PBEsol on HSE06 geometries run on low quartz (SiO2), Cu_{i}–C_{Si} complex, charge 0, spin 1/2, about C2 symmetry, nucleus: Cu with 2 O at 1.78 Å and 1 C at 1.91 Å, part of the defect and with the most spin (remark: transition-metal guests' couplings missed their lab check; the orbital term is left out, and may be large) finished: anisotropic part (A∥ − A_iso)/2 of the ⁶³Cu hyperfine interaction = -190 MHz
PBEsol on HSE06 geometries run on orthorhombic Si2N2O in Cmc2_1, No. 36, Cu_{Si} defect, charge 0, spin 3/2, about C1 symmetry, nucleus: Cu with 1 O at 1.81 Å and 3 N at 1.87 to 1.89 Å, part of the defect and with the most spin (remark: transition-metal guests' couplings missed their lab check; the orbital term is left out, and may be large) finished: anisotropic part (A∥ − A_iso)/2 of the ⁶³Cu hyperfine interaction = 23.5 MHz
PBEsol on HSE06 geometries run on anatase TiO2, Cu_{Ti} defect, charge -2, spin 1/2, about C2v symmetry, nucleus: Cu with 6 O at 1.95 to 2.32 Å, part of the defect and with the most spin (remark: transition-metal guests' couplings missed their lab check; the orbital term is left out, and may be large) finished: anisotropic part (A∥ − A_iso)/2 of the ⁶³Cu hyperfine interaction = -222 MHz
DD-PBE0 on HSE06 geometries run on wurtzite GaN, Cu_{Ga} defect, charge -1, spin 1/2, about Cs symmetry, nucleus: Cu with 4 N at 1.96 to 2.05 Å, part of the defect and with the most spin (remark: transition-metal guests' couplings missed their lab check; the orbital term is left out, and may be large) finished: anisotropic part (A∥ − A_iso)/2 of the ⁶³Cu hyperfine interaction = 260 MHz
DD-PBE0 on HSE06 geometries run on wurtzite ZnO in P63mc, Cu on Zn's site next to a vacancy of Zn, charge -1, spin 1, about Cs symmetry, nucleus: Cu with 4 O at 1.82 to 1.93 Å, part of the defect and with the most spin (remark: transition-metal guests' couplings missed their lab check; the orbital term is left out, and may be large) finished: anisotropic part (A∥ − A_iso)/2 of the ⁶³Cu hyperfine interaction = -31.3 MHz